First-principles data

Calculations on K6Ni3Sb2P4 [Cmcm, No. 63] with DFT-r2SCAN yield an electronic dielectric permittivity ε_el (r2SCAN meta-GGA) of 9.30.
With DFT-r2SCAN, we obtain for BaMg(TeO3)2 [Pnma] an electronic dielectric permittivity ε_el (r2SCAN meta-GGA) of 3.12.
Calculations on YAl3O6 [C2/c, No. 15] with DFT-r2SCAN yield an electronic dielectric permittivity ε_el (r2SCAN meta-GGA) of 3.26.
With DFT-r2SCAN, we obtain for Ge2B2O7 [C2/m, No. 12] an electronic dielectric permittivity ε_el (r2SCAN meta-GGA) of 3.76.
Calculations on K2ReN3 [Cmcm, No. 63] with DFT-r2SCAN yield an electronic dielectric permittivity ε_el (r2SCAN meta-GGA) of 4.61.
Calculations on YGaAs2 [Pmc21] with DFT-r2SCAN yield an electronic dielectric permittivity ε_el (r2SCAN meta-GGA) of 13.79.
With DFT-r2SCAN, we obtain for Ga3SiAsTeSe2 [P3m1] an electronic dielectric permittivity ε_el (r2SCAN meta-GGA) of 8.50.
With DFT-r2SCAN, we obtain for SnGe7B24 [Cm, No. 8] an electronic dielectric permittivity ε_el (r2SCAN meta-GGA) of 10.80.
Calculations on AgPa3N4S2 [R3m] with DFT-r2SCAN yield an electronic dielectric permittivity ε_el (r2SCAN meta-GGA) of 9.15.
With DFT-r2SCAN, we obtain for Al2SiAs2Se2 [P-42m, No. 111] an electronic dielectric permittivity ε_el (r2SCAN meta-GGA) of 8.36.
With DFT-r2SCAN, we obtain for chernovite-(Y) (YAsO4) an electronic dielectric permittivity ε_el (r2SCAN meta-GGA) of 3.34.
Calculations on SnGe2Si [I-42d, No. 122] with DFT-r2SCAN yield an electronic dielectric permittivity ε_el (r2SCAN meta-GGA) of 16.16.
Calculations on In2Al3As5 [Imm2, No. 44] with DFT-r2SCAN yield an electronic dielectric permittivity ε_el (r2SCAN meta-GGA) of 9.45.
Calculations on Ga3Mo4Se10S [P321, No. 150] with DFT-r2SCAN yield an electronic dielectric permittivity ε_el (r2SCAN meta-GGA) of 10.15.
With DFT-r2SCAN, we obtain for C10H17 [P-1, No. 2] an electronic dielectric permittivity ε_el (r2SCAN meta-GGA) of 2.76.
With DFT-r2SCAN, we obtain for Fr4SF2 [Cmmm, No. 65] an electronic dielectric permittivity ε_el (r2SCAN meta-GGA) of 3.46.